Calculated properties

We ran r²SCAN on Pb_Zn in wurtzite ZnO [No. 186] (neutral) and found that its Pb self-force constant along the softest principal axis is 11.6 eV/Å², its intermediate principal value of the onsite force-constant tensor Φii of the lead atom is 12.0 eV/Å² and its on-site IFC of Pb (stiffest axis) is 12.0 eV/Å².